Computed values

When a Zr(Al)-Ca(Al) pair in α-aluminum oxide (space group No. 167) (charge -1, spin 1/2, about C3 symmetry, nucleus: Ca with 6 O at 2.09 to 2.29 Å, part of the defect, 2.84 Å from the atom with the most spin) is calculated with r2SCAN on HSE06 geometries (remark: the isotropic part lacks core polarization), the isotropic ⁴³Ca hyperfine coupling a is -3.00 MHz and the axial ⁴³Ca hyperfine coupling b (A∥ = a + 2b) is -0.72 MHz.
We ran PBEsol on HSE06 geometries on a Si(Ga)-Ca(Ga) pair in hexagonal gallium nitride (charge +1, spin 1/2, about C1 symmetry, nucleus: Ca with 4 N at 2.20 to 2.26 Å, part of the defect, 2.26 Å from the atom with the most spin) (remark: the isotropic part lacks core polarization) and found that its isotropic ⁴³Ca hyperfine coupling a is 2.22 MHz and its axial ⁴³Ca hyperfine coupling b (A∥ = a + 2b) is -4.56 MHz.
We ran PBEsol on HSE06 geometries on C on O's site next to Ca on Hf's site in monoclinic HfO2 (space group P21/c) (charge 0, spin 1, on the O site with 3 Hf at a mean 2.08 Å, about C1 symmetry, nucleus: Ca with 6 O at 2.16 to 2.36 Å and 1 C at 2.42 Å, part of the defect, 2.42 Å from the atom with the most spin) (remark: the isotropic part lacks core polarization) and found that its isotropic ⁴³Ca hyperfine coupling a is 0.27 MHz and its axial ⁴³Ca hyperfine coupling b (A∥ = a + 2b) is -1.17 MHz.